DFT results

Within DFT (r2SCAN), Eu2IrGa3 (P63/mmc) is found to have a vib. free energy (50 K) of 21 meV atom⁻¹, a vib. free energy (100 K) of 16 meV atom⁻¹, a vib. free energy (200 K) of -10 meV atom⁻¹, a vib. free energy (298 K) of -47 meV atom⁻¹, a vib. free energy (600 K) of -205 meV atom⁻¹ and a vib. free energy (1000 K) of -474 meV atom⁻¹.

Zr6CuBi2 (P-62m, No. 189) was studied in DFT (r2SCAN), where its vib. free energy (50 K) equals 26 meV atom⁻¹, its vib. free energy (100 K) equals 21 meV atom⁻¹, its vib. free energy (200 K) equals 0.0 meV atom⁻¹, its vib. free energy (298 K) equals -33 meV atom⁻¹, its vib. free energy (600 K) equals -178 meV atom⁻¹ and its vib. free energy (1000 K) equals -430 meV atom⁻¹.

BaPd(PO4)2 (C2/m) was studied in DFT (r2SCAN), where its vib. free energy (50 K) equals 87 meV atom⁻¹, its vib. free energy (100 K) equals 86 meV atom⁻¹, its vib. free energy (200 K) equals 77 meV atom⁻¹, its vib. free energy (298 K) equals 62 meV atom⁻¹, its vib. free energy (600 K) equals -16 meV atom⁻¹ and its vib. free energy (1000 K) equals -172 meV atom⁻¹.

Within DFT (r2SCAN), CuPtWO6 (Pc, No. 7) is found to have a vib. free energy (50 K) of 71 meV atom⁻¹, a vib. free energy (100 K) of 70 meV atom⁻¹, a vib. free energy (200 K) of 61 meV atom⁻¹, a vib. free energy (298 K) of 46 meV atom⁻¹, a vib. free energy (600 K) of -37 meV atom⁻¹ and a vib. free energy (1000 K) of -201 meV atom⁻¹.